hydroxylated wurtzite ZnO(0001), with 5.6 bridging OH per nm², after replacing 5.5 OH per nm² by F, 1.08 nm² cell by r2SCAN+rVV10 (remark: from a provisional projection; the polar slab has an unscreened field) → mean ICOHP per F-Zn bond, added F with 3 Zn neighbors -1.03 eV, average F–Zn ICOBI of added F atoms coordinated to 3 Zn 0.13